First-principles data

| crystal | system | method | remark | solution energy (taking up monoclinic ZrO2 and giving off rutile TiO2) [eV per Zr] | change on doping in the vacuum-level step (face near the dopants minus far face) [eV] |
|---|---|---|---|---|---|
| I41/amd TiO2 (anatase) as a freestanding (101) slab 6 cation layers thick | p(2×1), clean surfaces, 1 Zr on Ti sites per 39 Å², dopants one cation layer below the surface | r2SCAN+rVV10 | not checked against measurements | 0.582 | 0.09 |